Simulation summary

Calculations on an O atom (neighbours Zn at 1.98 Å (which has 5 O), Zn at 1.98 Å (4 O), In at 2.14 Å (5 O), In at 2.17 Å (5 O)) in amorphous In-Zn-O with In:Zn = 1:2 (defect-free, quenched sample 3, rearranged to a lower form, 1 eV broadening, energy scale calibrated to ZnO's measured peak) with r2SCAN with half a core hole (remark: not checked against measurements; a learned potential made the glass) yield an O K-edge absorption cross section at the 1st of 4 peaks of 1.21 Mb, a cross section at the 2nd of 4 maxima in the O K-edge NEXAFS of 0.84 Mb, an O K-edge NEXAFS cross section at the 3rd of 4 maxima of 0.68 Mb and a cross section at the 4th of 4 maxima in the O K-edge XANES of 0.52 Mb.

With B3LYP-D4/C-PCM, we obtain for the third intermediate in the aqueous cleavage of the Si-O bond of Si(OSiH3)2(OH)-OH (a cluster model of SiO2) by HF2⁻ with NH4⁺ (3 further explicit waters, etchant at 1 mol/L, its parts already together, associative path; at this point: adduct) a d(Si–O) for the bond to the leaving group of 1.890 Å, an internuclear separation R(Si–F) of the new bond of 1.711 Å and an angle of the new bond relative to the bond to the leaving group of 178 deg.

Calculations on a free-standing [10-10] nanowire (d = 0.97 nm) of hexagonal tantalum disilicide (P6222) (42 atoms per repeat, as Ta14Si28) with PBEsol + non-self-consistent spin-orbit coupling on rescaled r2SCAN geometries (remark: partly reconstructed from the ideal cut) yield a Fermi-level DOS per atom of 0.467 states/(eV atom).

Calculations on an O atom (neighbours Ga at 1.90 Å (which has 4 O), Ga at 2.02 Å (5 O), Zn at 2.06 Å (4 O), Zn at 2.12 Å (4 O); 3.36 Å from the defect) at an O vacancy (charge +2; the missing O was bonded to 1 Ga and 2 Zn; nearest metals Zn at 1.8 Å, Zn at 1.8 Å, Ga at 2.9 Å, Zn at 3.1 Å and Zn at 3.5 Å) in amorphous Ga-Zn-O with Ga:Zn = 1:5 with r2SCAN ΔSCF (remark: not checked against measurements; a learned potential made the glass; without the cell's charged background, about 0.2 eV higher per unit of positive charge) yield an O 1s core-level binding energy shift relative to the O average in the defect-free film of 0.50 eV.

Calculations on a titanium–zirconium defect pair (Ti_Hf–Zr_Hf) in baddeleyite-type hafnium dioxide (charge 0, atom: O with 1 Ti at 1.92 Å, 1 Zr at 2.09 Å and 1 Hf at 2.16 Å, 1.9 Å from the defect) with HSE06 ΔSCF on r2SCAN geometries (remark: such values missed their lab check) yield an O 1s core-level shift relative to the same site in the perfect crystal of -0.02 eV and an O 1s core-level shift with respect to the site-averaged pristine bulk value of -0.28 eV.

Calculations on the substitutional-interstitial W-H pair (W on the Mo site) in cubic molybdenum (Im-3m) (108-site supercell) with r2SCAN meta-GGA (remark: not checked against measurements) yield a maximum binding energy among the configurations examined (attraction positive) of 0.003 eV.

With r2SCAN meta-GGA, we obtain for cubic indium(III) arsenide (F-43m) (in shear on (110) along [001], other stresses relaxed) (remark: not checked against measurements) an engineering shear strain at peak shear stress of 27.1 %.

With LAK on r2SCAN geometries, we obtain for a Ga atom (bonded to 4 O; 3.19 Å from the defect) at an O vacancy with one H 2.5 Å away (charge -1; as H on metal; the missing O was bonded to 3 In; the metals nearest to the vacant site are In at 1.6 Å, In at 1.9 Å, In at 2.2 Å, Ga at 3.2 Å and In at 3.5 Å) in amorphous In-Ga oxide (In:Ga = 1:1) (remark: such values missed their lab check; a learned potential made the glass; metals trap two of the electrons, and in HSE06 such forms are almost never as stable as charge +1) a ⁷¹Ga NMR quadrupolar coupling parameter C_Q of 19.3 MHz.

Calculations on an O atom (bonded to C; one of 3 alike) of intact adsorbed dicobalt hexacarbonyl tert-butylacetylene on clean (0001) face of Al2O3 in the alpha phase (coverage 0.73 per nm²) with PBEsol ΔSCF on r2SCAN+rVV10 geometries (remark: not checked against measurements; a bond of the surface opens; less sure, as electrons probably drifted into a level that the hole pulls down) yield a core-level O 1s binding-energy shift (relative to O bonded to C in gaseous CCTBA) of -0.16 eV.

With LAK, we obtain for orthorhombic Li-Rh compound LiRh3 (Imm2) (remark: not checked against measurements) a total Fermi surface area, summed over both spins of 47.1 Å⁻², a vF (Fermi-surface average) of 5.98 ×10⁵ m/s and a Fermi-level DOS per atom of 0.770 states/(eV atom).

With r2SCAN ΔSCF on r2SCAN+rVV10 geometries, we obtain for a surface Ti atom (bonded to 8 Si, and to C of the adsorbate; 0.1 Å below the adsorbate-free surface's top heavy atom; one of 2 alike) beside intact adsorbed CF on bare TiSi2 (001) substrate (C54 phase) (coverage 0.64 per nm²) (remark: its lab check passed, but had no case like this; the thin slab distorts; the surface is metastable, as it has a lower form; its calibration, in a metal, may not carry over; at best metastable, as a reacted form is lower) a Ti 2p3/2 BE (vs. EF, one-point calibration to experiment) of 453.78 eV.

Calculations on an N atom (bonded to 1 C at 1.55 Å and 2 Si at 1.78 to 1.80 Å; bonded to the added C; 0.9 Å into the 4H-SiC from the interface) at C on Si's site (charge 0; 0.9 Å into the 4H-SiC from the interface) in a stack of nitrided SiO2/4H-SiC(11-20) with r2SCAN ΔSCF on HSE06 geometries (remark: atoms' shifts narrowly missed their lab check; one small model of the interface) yield a N 1s core-electron binding energy (CEBE) from the 4H-SiC VBM, with one-line calibration to experiment of 396.79 eV.

With r2SCAN meta-GGA, we obtain for F_O in amorphous In-Ga-Zn-O (In:Ga:Zn = 4:1:1) (at an O site originally bonded to In at 2.05 Å, In at 2.18 Å, In at 2.26 Å, In at 2.46 Å) (remark: a learned potential made the glass; not checked against measurements; one site in one model) a Fermi level, counted upwards from the conduction band minimum, at which the ion takes two electrons and parts into a neutral O vacancy and a distant ion (charge +1) of 1.20 eV.

With PBEsol ΔSCF on r2SCAN+rVV10 geometries, we obtain for an O atom (bonded to C, and to 2 La of the surface) of intact adsorbed acetic acid on adsorbate-free hexagonal La2O3(0001) (coverage 0.83 per nm²) (remark: its lab check passed, but had no case like this; the substrate's O line converged slowly; at best metastable, as a reacted form is lower; a little less sure, as it converged slowly) an EB(O 1s) − EB(substrate O 1s) of 1.60 eV.

With HSE06+D3(BJ)//r2SCAN+rVV10, we obtain for a 2-atom Nb cluster on monolayer MoTe2 (unreacted with the surface) (remark: the same calculation in r2SCAN+rVV10 missed its lab check; rests on an intact structure that is metastable against reacting with the surface; the program warned about an electronic state; the heaped form may be barely stable, or a saddle; the flat form isn't level) an energy of the heaped or upright form relative to the flat-lying form of 0.89 eV.

With LAK on r2SCAN geometries, we obtain for an O atom (bonded to 1 In, 1 Ga and 1 Zn; to 1 In, 2 Ga and 1 Zn without the defect; 2.60 Å from the defect) at an O vacancy holding two H (charge +2; as one H on metal and a hydroxyl; the missing O was bonded to 1 Ga and 3 Zn; nearest metals Ga at 1.6 Å, Zn at 2.1 Å, Zn at 2.1 Å, Zn at 2.6 Å and In at 3.4 Å) in a-InGaZnO (In:Ga:Zn = 1:3:6) (remark: such values missed their lab check; a learned potential made the glass) a ¹⁷O C_Q of 2.68 MHz.

Calculations on an O atom (neighbours Zn at 1.85 Å (which has 3 O), Zn at 1.92 Å (4 O), In at 2.09 Å (5 O); 2.56 Å from the defect) at an O vacancy with one H 3.0 Å away (charge 0; as H on metal; the missing O was bonded to 2 In and 2 Zn; the metals nearest to the vacant site are In at 1.8 Å, Zn at 2.1 Å, Zn at 2.1 Å, Zn at 2.5 Å and Zn at 3.4 Å) in amorphous In-Ga-Zn oxide (In:Ga:Zn = 2:1:3) with LAK on r2SCAN geometries (remark: not checked against measurements; a learned potential made the glass; the structure isn't a minimum in HSE06; this form is never the stable one in HSE06) yield a Fermi contact coupling A_iso of ¹⁷O of -46.6 MHz, an oxygen-17 principal hyperfine parameter A of smallest magnitude of -38.8 MHz, a ¹⁷O hyperfine tensor eigenvalue of second-largest magnitude of -38.8 MHz and a largest-magnitude ¹⁷O A-tensor principal component of -62.2 MHz.

With r2SCAN meta-GGA, we obtain for Be on Ga's site at the threading edge (a-type) dislocation in GaN (P63mc) (Burgers vector 1/3⟨11-20⟩, line along [0001], glide plane (1-100), core structure: 8 ring, one defect per 10.4 Å of line) a nearest-neighbour distance of Be in the bulk, charge state -1 of 1.83 Å and a Löwdin charge of Be in the bulk, charge state -1 of 1.56 e.

Calculations on H at an interstitial site in amorphous In-Ga-Zn oxide (In:Ga:Zn = 1:1:2 at. ratio) (162-atom sample no. 8) with r2SCAN + transition-state theory (remark: a learned potential made the glass; not checked against measurements) yield a H/D isotope effect on diffusivity (DH/DD) at 100 °C of 2.1, a H/D isotope effect on diffusivity (DH/DD) at 200 °C of 1.8, a H/D isotope effect on diffusivity (DH/DD) at 300 °C of 1.7 and a H/D isotope effect on diffusivity (DH/DD) at 400 °C of 1.5.

Calculations on a strontium substitutional on aluminum in wurtzite aluminium nitride (charge +1, spin 1, about Cs symmetry, nucleus: Al with 4 N at 1.85 to 1.94 Å, 1.94 Å from the atom with the most spin, mean of 2 alike) with DD-PBE0 on HSE06 geometries yield an e²qQ/h of ²⁷Al of 9.39 MHz and a Voronoi atomic spin population ρ of -0.001 electrons.

Calculations on an O atom (neighbours Ga at 1.85 Å (which has 4 O), Zn at 1.87 Å (3 O), Zn at 1.96 Å (4 O); 2.86 Å from the defect) at an O vacancy holding one H (charge +1; as H on metal; the missing O was bonded to 2 Ga and 1 Zn; nearest metals Ga at 2.1 Å, Zn at 2.4 Å, Ga at 2.5 Å, Ga at 2.6 Å and Zn at 3.2 Å) in amorphous Ga-Zn oxide (Ga:Zn = 2:1) with r2SCAN meta-GGA (remark: such values missed their lab check; a learned potential made the glass) yield a ¹⁷O C_Q of 5.96 MHz and an asymmetry parameter of the nuclear quadrupole interaction of 0.36.

Calculations on the reaction Ga-O + CH3OH → Ga-OCH3 + H-O of one molecule with one Ga-O bond in amorphous-phase InGaZnO4 (at one 1.84 Å bond picked for a low transition state, with the attacked Ga bonded to 4 O, and the leaving O to 3 Ga at angles of 114° and 152° to the bond) with r2SCAN on r2SCAN+rVV10 geometries (remark: barely checked against measurements; a learned potential made the glass; other bonds change too; probably about 0.2 eV too low, to judge by coupled cluster on molecules; the search is unsure in glasses with a metal; includes the molecule's move from another atom, where it may react more easily; the attacked bond doesn't fully break; a higher saddle may lie on the way) yield a barrier to reaction from the molecule's energetically most favourable state beside the bond of 0.46 eV.

Calculations on the recoil ejection of Zn from the surface of initially bare wurtzite ZnO(10-10), then modified (O replaced by 2 F: 0.7 per nm²) (kick along the outward normal to the Zn atom, which has 2 Zn-O and 2 Zn-F bonds to the surface and lies 1.36 Å below the highest atom, 1.34 nm² cell at 0 K, one trajectory after a recoil of 9.324 eV, the departing fragment being the kicked atoms with any ligands that hung on them, less any that have broken away) with r2SCAN molecular dynamics yield a greatest force pulling the departing fragment back of 6.10 eV/Å and an upward displacement of the departing fragment at the peak retarding force of 0.60 Å.

Calculations on the reaction Ru(chd)(CO)3(g) + Al(CH3)3(g) → RuAl(s) + C6H6(g) + 1/4 C2H4(g) + 3 CO(g) + 5/2 CH4(g) (chd: 1,3-cyclohexadiene) with ωB97M(2) with measured sublimation enthalpies and rev-vdW-DF2's formation energy of the solid (remark: the same calculation in ωB97M-V missed its lab check) yield a ΔH_rxn(298 K) of -0.43 eV.